Calculated properties

Task: estimate the MS1 result for the Pd(0001) surface (R-3m) (13.6 Å film).
Answer: E<sub>vac</sub> − E<sub>F</sub> 5.18 eV
Measurements on Pd (Fm-3m) find a work function of 5.12 eV (given as chemical potential of solid metal).

Q: What does AM05 give for Ag<sub>5</sub>Sn (R32)?
A: The density of states within about 0.4 eV of the Fermi energy is 0.279 states/eV per atom.